At the r²SCAN+rVV10 level, Bi₂Se₂S in Pnma, orthorhombic shows a mean energy of the filled sulfur 3p states measured from the valence band edge of -2.22 eV.